Simulation summary

We ran OFR2 on Ti3Nb3Ge4 (Amm2) (remark: doubtful: it includes the strain energy of another functional's geometry) and found that its formation energy per atom is -0.62 eV/atom. When Ti5Te4 (I4/m, #87) is calculated with DFT (r2SCAN) (remark: doubtful: it includes the strain energy of another functional's geometry), the formation energy per atom is -0.76 eV/atom. When Pt8Sc4YLa3 (I4/mmm, #139) is calculated with PET-MAD-S 1.6 (machine-learned potential), the formation energy per atom is -1.23 eV/atom. We ran DFT (r2SCAN) on Ir10CoAu (C2/m) and found that its formation energy per atom is 0.18 eV/atom. When a two-dimensional (2D) nanosheet of Zr2Hf3S5Se5 (Cm, #8) (1L) is calculated with DFT (LDA) (remark: doubtful: it includes the strain energy of another functional's geometry), the formation energy per atom is -1.52 eV/atom. When Sc3Mn2PdGe3 (Amm2) is calculated with MACE-MPA-0 (machine-learned potential) (remark: not the ground state), the formation energy per atom is -0.71 eV/atom. We ran MACE-MPA-0 (machine-learned potential) on LiNa3H12Si8O24 (P1, #1) and found that its formation energy per atom is -2.21 eV/atom. We ran PET-OMAD-S (machine-learned potential) on Ag3Cu4 (R3) and found that its formation energy per atom is 0.10 eV/atom. We ran DFT (r2SCAN) on MnCrV4 (P4/mmm, #123) and found that its formation energy per atom is -0.06 eV/atom. When Cu3Sr (R-3m, #166) is calculated with DFT-PBEsol, the formation energy per atom is -0.04 eV/atom. We ran PET-MAD-S 1.6 (machine-learned potential) on BZrN2Cl (I-4m2, #119) and found that its formation energy per atom is -1.38 eV/atom. When LuYLi2S4 (I-4m2, #119) is calculated with DFT (LDA), the formation energy per atom is -1.99 eV/atom. When AlAg2Co3 (C2/m, #12) is calculated with SOGGA (remark: doubtful: it includes the strain energy of another functional's geometry), the formation energy per atom is 0.15 eV/atom. We ran DFT (r2SCAN) on Cd2Mg2S2TeSe (Pm, #6) and found that its formation energy per atom is -1.07 eV/atom. We ran DFT-PBEsol on CsHIF7 (P-1, #2) and found that its formation energy per atom is -2.00 eV/atom. We ran DFT (r2SCAN) on Zr2O (P-3m1, #164) and found that its formation energy per atom is -1.92 eV/atom. We ran DFT (r2SCAN) on Ag7AuAlGeSb (Cm) and found that its formation energy per atom is 0.05 eV/atom. When Hg3MgSeTe3 (Pmm2, #25) is calculated with DFT (r2SCAN), the formation energy per atom is -0.48 eV/atom. When Hf3N (P6322, #182) is calculated with RPA@r²SCAN, the formation energy per atom is -0.96 eV/atom. We ran DFT (r2SCAN) on PdCa3 (Pnma, #62) and found that its formation energy per atom is -0.43 eV/atom. When a two-dimensional (2D) nanosheet of MnCa2I6 (R-3, #148) (1L) is calculated with BEEF-vdW (remark: doubtful: it includes the strain energy of another functional's geometry), the formation energy per atom is -1.44 eV/atom. We ran DFT-PBEsol on Na2TiO3 (C2/c) and found that its formation energy per atom is -2.51 eV/atom. Experiment gives Na2TiO3 (A) a formation enthalpy of -1576.1 kJ/mol (298 K). When AgLaCs2I6 (P-3m1, #164) is calculated with MACE-MPA-0 (machine-learned potential), the formation energy per atom is -1.46 eV/atom. We ran DFT-PBEsol on SnCdSb2 (I-42d, #122) and found that its formation energy per atom is 0.01 eV/atom. When Ga3Rh2RuSc3 (P-62m, #189) is calculated with DFT-PBEsol, the formation energy per atom is -0.78 eV/atom. We ran r²SCAN+SOC on Pb2MgSSe2 (Imm2, #44) (remark: doubtful: it includes the strain energy of another functional's geometry) and found that its formation energy per atom is -0.83 eV/atom. We ran PET-OMat-S (machine-learned potential) on NiB (Pnma) and found that its formation energy per atom is -0.22 eV/atom. Experiment gives NiB (orthorhombic, Cmcm) a formation enthalpy of -46.4 kJ/mol (298 K). We ran SevenNet-0 (machine-learned potential) on Ni2KTeSe (Cmcm, #63) and found that its formation energy per atom is -0.53 eV/atom. We ran DFT-PBEsol on VLaN2 (P3121, #152) and found that its formation energy per atom is -1.33 eV/atom. When Zn2Sr4Sb3P (Cm, #8) is calculated with BEEF-vdW (remark: doubtful: it includes the strain energy of another functional's geometry), the formation energy per atom is -0.85 eV/atom. We ran DFT-PBEsol on CuLiNa10As4 (P2/m, #10) and found that its formation energy per atom is -0.36 eV/atom. When Pt2SnSTe4Se (Cm, #8) is calculated with rVV10, the formation energy per atom is -0.28 eV/atom.